{"formula": "In2GeS", "sg": "I-42d, No. 122", "xc": "PET-OMAD-S (machine-learned potential)", "elastic constant C44 [GPa]": 25.32, "polycrystalline Poisson's ratio ν (Hill average)": 0.326, "longitudinal wave velocity of the polycrystalline aggregate [km/s]": 3.787, "isotropic aggregate V_S [km/s]": 1.925, "Debye temperature Θ_D from the average sound velocity [K]": 212.6}
{"formula": "Zr4NiS8", "sg": "C2/m", "xc": "optB88-vdW", "electronic DOS in a window of about ±0.4 eV centered on the Fermi energy [states/eV per atom]": 0.360}
{"formula": "Ti-Ir-Rh-Al compound TiIr2RhAl4", "sg": "R-3m, No. 166", "case": "(11-20) face, 4.3 Å thin film", "xc": "r²SCAN", "remark": "not the ground state", "calculated E_g [eV]": 0.00}
{"formula": "Zr2Pd9Cu", "sg": "P4/mmm", "case": "neutral Zr vacancy, 24-atom cell", "xc": "r²SCAN", "mean radial shift ⟨Δr⟩ of the defect's first neighbours (negative if inward) [angstrom]": -0.028, "greatest distance moved by any host atom [angstrom]": 0.165}